Calculated properties

According to r2SCAN, WFe5P3 (Amm2) has a D_calc of 8.54 g/cm3, an E_hull (compound itself excluded from the hull) of 51 meV atom⁻¹, a cohesive energy of 4.87 eV/atom and a density of states at the Fermi energy of 0.47 per eV per atom. At the r2SCAN level, Au3C3La (R-3m) shows a D_calc of 10.51 g/cm3, an E_hull (compound itself excluded from the hull) of 239 meV atom⁻¹, a cohesive energy of 5.49 eV/atom and a density of states at the Fermi energy of 0.17 per eV per atom. At the r2SCAN level, La3MoN5 (P4/ncc) (spin-unpolarized) shows a D_calc of 6.71 g/cm3 and a cohesive energy of 6.01 eV/atom. According to r2SCAN+rVV10, Sb5Sn3Ti (C2/m) has a D_calc of 6.90 g/cm3, an E_hull (compound itself excluded from the hull) of 57 meV atom⁻¹, a cohesive energy of 3.36 eV/atom and a density of states at the Fermi energy of 0.46 per eV per atom.